Relaxed structures from a DFT study of CHC adsorbed on Al/Co-terminated CoAl(110) precovered with 6.6 O per nm²

They can include metastable forms and reference structures, such as a clean host or a free molecule. Learned potentials proposed many of the starting structures, and made any amorphous part.

A slab (Al32C2Co32HO6), relaxed in rev-vdW-DF2 with the first 32 atoms held:
73
Lattice="9.8332 0 0 -3.2777 9.2708 0 0 0 22.5" pbc="T T F"
Al 0 0 6
Co 2.458 0 6
Al 4.917 0 6
Co 7.375 0 6
Co -0.819 2.318 6
Al 1.639 2.318 6
Co 4.097 2.318 6
Al 6.555 2.318 6
Al -1.639 4.635 6
Co 0.819 4.635 6
Al 3.278 4.635 6
Co 5.736 4.635 6
Co -2.458 6.953 6
Al 0 6.953 6
Co 2.458 6.953 6
Al 4.917 6.953 6
Co 0.819 1.159 8.007
Al 3.278 1.159 8.007
Co 5.736 1.159 8.007
Al 8.194 1.159 8.007
Al 0 3.477 8.007
Co 2.458 3.477 8.007
Al 4.917 3.477 8.007
Co 7.375 3.477 8.007
Co -0.819 5.794 8.007
Al 1.639 5.794 8.007
Co 4.097 5.794 8.007
Al 6.555 5.794 8.007
Al -1.639 8.112 8.007
Co 0.819 8.112 8.007
Al 3.278 8.112 8.007
Co 5.736 8.112 8.007
Co 2.46 0.007 10.044
Co 7.379 0.002 10.01
Al 1.661 2.313 9.99
Al 6.568 2.305 9.986
Co 9.012 2.314 10.017
Al -1.633 4.634 9.982
Co 0.816 4.629 10.004
Al 3.291 4.623 9.973
Co 2.462 6.948 10.014
Al 4.939 6.949 9.971
Al -0.007 6.96 9.999
Co 7.374 6.953 10.043
Al -3.257 9.261 10.01
Al 1.641 9.254 9.984
Co 4.106 2.314 10.071
Co 5.73 4.634 10.052
Co 5.744 1.127 11.838
Co 7.36 3.488 11.841
Co 0.816 1.216 11.878
Co 2.459 3.577 11.937
Co -0.791 5.746 11.884
Co 4.101 5.825 11.905
Co 0.875 8.088 11.899
Co 5.684 8.106 11.872
Al 1.545 5.835 12.092
Al 0.01 3.539 12.179
Al 3.226 8.051 12.19
Al 8.158 1.192 12.287
Al 6.509 5.836 12.346
Al -1.699 8.142 12.299
Al 3.22 1.233 12.406
Al 4.828 3.45 12.462
O 4.695 1.847 13.23
O -0.356 2.064 13.16
O 6.243 4.264 13.172
C 2.989 4.714 13.235
O -1.93 6.587 13.176
O -0.313 8.898 13.154
O 4.483 8.927 13.154
C 3.229 5.96 13.665
H 3.266 6.482 14.622

A slab (Al32C2Co32HO6), relaxed in rev-vdW-DF2 with the first 32 atoms held:
73
Lattice="9.8332 0 0 -3.2777 9.2708 0 0 0 22.5" pbc="T T F"
Al 0 0 6
Co 2.458 0 6
Al 4.917 0 6
Co 7.375 0 6
Co -0.819 2.318 6
Al 1.639 2.318 6
Co 4.097 2.318 6
Al 6.555 2.318 6
Al -1.639 4.635 6
Co 0.819 4.635 6
Al 3.278 4.635 6
Co 5.736 4.635 6
Co -2.458 6.953 6
Al 0 6.953 6
Co 2.458 6.953 6
Al 4.917 6.953 6
Co 0.819 1.159 8.007
Al 3.278 1.159 8.007
Co 5.736 1.159 8.007
Al 8.194 1.159 8.007
Al 0 3.477 8.007
Co 2.458 3.477 8.007
Al 4.917 3.477 8.007
Co 7.375 3.477 8.007
Co -0.819 5.794 8.007
Al 1.639 5.794 8.007
Co 4.097 5.794 8.007
Al 6.555 5.794 8.007
Al -1.639 8.112 8.007
Co 0.819 8.112 8.007
Al 3.278 8.112 8.007
Co 5.736 8.112 8.007
Al 4.917 0.002 9.953
Al 1.629 2.321 10.008
Co 4.101 2.306 10.042
Al 6.556 2.322 9.991
Co 8.992 2.308 10.006
Al 3.279 4.616 9.973
Co 5.734 4.621 10.039
Al 8.192 4.638 10.01
Co 0.821 4.66 10.012
Al 4.939 6.933 9.992
Co -2.447 6.957 10.045
Al 0.004 6.965 10.008
Co 2.482 6.962 10.039
Al -3.266 9.267 9.978
Co 4.085 9.262 10.015
Co 2.457 0.016 10.059
Co 4.11 5.727 11.839
Co 5.752 8.11 11.835
Co 5.736 1.14 11.925
Co 0.671 1.213 11.885
Co 7.409 3.415 11.92
Co 2.362 3.563 11.877
Co -0.752 5.767 11.923
Co 0.896 8.223 11.891
Al -0.025 3.489 12.055
Al 8.143 1.165 12.174
Al 1.594 5.846 12.192
Al 4.914 3.385 12.297
Al 6.546 5.798 12.293
Al -1.563 8.123 12.317
Al 3.162 1.125 12.479
Al 3.234 7.995 12.506
O 4.651 8.895 13.132
O 1.71 0.398 13.242
O 3.461 2.758 13.165
O 6.181 4.279 13.19
O 3.006 6.367 13.225
O -1.96 6.616 13.193
C 1.55 9.204 13.277
C 5.458 0.957 13.827
H 5.694 1.417 14.782

A slab (Al32C2Co32HO6), relaxed in rev-vdW-DF2 with the first 32 atoms held:
73
Lattice="9.8332 0 0 -3.2777 9.2708 0 0 0 22.5" pbc="T T F"
Al 0 0 6
Co 2.458 0 6
Al 4.917 0 6
Co 7.375 0 6
Co -0.819 2.318 6
Al 1.639 2.318 6
Co 4.097 2.318 6
Al 6.555 2.318 6
Al -1.639 4.635 6
Co 0.819 4.635 6
Al 3.278 4.635 6
Co 5.736 4.635 6
Co -2.458 6.953 6
Al 0 6.953 6
Co 2.458 6.953 6
Al 4.917 6.953 6
Co 0.819 1.159 8.007
Al 3.278 1.159 8.007
Co 5.736 1.159 8.007
Al 8.194 1.159 8.007
Al 0 3.477 8.007
Co 2.458 3.477 8.007
Al 4.917 3.477 8.007
Co 7.375 3.477 8.007
Co -0.819 5.794 8.007
Al 1.639 5.794 8.007
Co 4.097 5.794 8.007
Al 6.555 5.794 8.007
Al -1.639 8.112 8.007
Co 0.819 8.112 8.007
Al 3.278 8.112 8.007
Co 5.736 8.112 8.007
Al 4.908 0.003 9.962
Al 1.645 2.321 9.985
Co 4.089 2.322 10.028
Al 6.544 2.333 9.994
Co 8.997 2.289 10.024
Al -1.635 4.629 10
Co 0.832 4.633 10.003
Al 3.285 4.639 9.994
Co 5.732 4.646 10.043
Al 0.001 6.943 10.013
Co 2.469 6.978 10.019
Al 4.936 6.953 9.995
Al -3.271 9.257 9.963
Co 4.089 9.269 10.037
Co 2.443 0.007 10.053
Co -2.442 6.937 10.052
Co 5.66 1.166 11.826
Co 0.836 8.153 11.841
Co 0.778 1.17 11.925
Co 7.432 3.433 11.898
Co 2.381 3.525 11.892
Co -0.714 5.682 11.909
Co 4.089 5.827 11.873
Co 5.835 8.154 11.898
Al -0.003 3.439 12.07
Al 1.618 5.813 12.141
Al 4.886 3.49 12.229
Al 3.216 1.207 12.269
Al 8.099 1.178 12.266
Al 6.546 5.849 12.415
Al 3.406 8.14 12.356
Al -1.658 8.022 12.462
O 6.695 0.454 13.201
O 3.587 2.704 13.194
O 6.229 4.237 13.153
O 2.87 6.63 13.166
O -0.297 8.942 13.167
C 6.326 9.235 13.243
O -1.808 6.434 13.262
C -0.007 1.186 13.733
H 0.031 1.703 14.69
